Simulation summary

## polar Pca2₁ ZrO2 containing Sr on 3.12% of cation sites together with compensating O-site vacancies on 1.56% of O sites, clamped to the polar phase's (111) plane at -3% biaxial strain, in its own lowest orientation, one quasi-random Zr31SrO63 cell
HSE06 on r²SCAN+rVV10 geometries results
remark: not checked against measurements
calculated band gap (counting any defect levels): 5.08 eV